Compound; Method; Remark; O adsorbate energy [eV]
Ru(0001), 25 °C, 100 Pa; PBE; counted from water less hydrogen; -0.29